1. Pd3SbO8 (R-3m): MS-B86bl density of states within about 0.4 eV of the Fermi level 0.437 states/eV per atom
2. TaNb5As3P3 (Imm2), neutral V_{Ta} defect, 48 atoms per supercell: r2SCAN+SOC density of states within about 0.4 eV of the Fermi level 0.360 states/eV per atom